Computed values

* InGaAlP3 [Imm2, #44]: PBE ΔEf -0.41 eV per atom
* La2O2Se [P-3m1], Hf substituting for La, 1 in 12: r2SCAN calculated largest energy gap near the Fermi level 2.680 eV, calculated E_gap (HOMO-LUMO) 0.000 eV
* w-BN [P63mc], (11-20) surface, 3.8 Å film: LDA average nearest-neighbour interatomic distance 1.448 Å, vertical distance between the film's topmost and bottommost nuclei 2.498 Å, shortest interatomic distance 1.405 Å
* HfWO4 [Cmmm], (010) surface, 3.5 Å film: r2SCAN average nearest-neighbour interatomic distance 1.989 Å, vertical distance between the film's topmost and bottommost nuclei 2.434 Å, shortest interatomic distance 1.951 Å
* NbW3Se8 [Pmm2, #25], neutral missing Se atom (V_{Se}) (site 1 of 4), calculated in a cell of 24 atoms: r²SCAN+D3(BJ) avg. 1NN radial relaxation around the defect (+ outward, − inward) -0.059 Å, largest host-atom relaxation distance 0.082 Å
* TiVMnCo [P4mm, #99]: PBE net magnetization 0.22 Bohr magnetons per atom
* Hg3ZnSe2Te2 [Pm, #6]: PET-MAD-S 1.6 (machine-learned potential) ΔEf -0.32 eV per atom
* NbMo [Cmmm, #65]: SevenNet-l3i5 (machine-learned potential) volume per atom 17.0 Å³/atom
* fcc Cu: PBE cell parameter a 3.643 Å, calculated density 8.728 g/cc, average nearest-neighbour interatomic distance 2.576 Å, shortest interatomic distance 2.576 Å; vs lab value: a = 3.603 Å, density = 8.96 g/cm³ (cubic, 298 K)
* Si3CGe2(11-20) slab [P3m1, #156], slab thickness = 5.5 Å: PBE density of states within about 0.2 eV of the Fermi energy 0.416 states/eV per atom
* Sc2TiSiO7 [Cm, #8]: B3LYP calculated largest energy gap near the Fermi level 5.984 eV, calculated E_gap (HOMO-LUMO) 5.984 eV
* Ti2SnN3Br [P4/mmm, #123], neutral missing N atom (V_{N}) (5-fold site), calculated in a cell of 28 atoms: PBEsol density of states within about 0.4 eV of the Fermi energy 0.447 states/eV per atom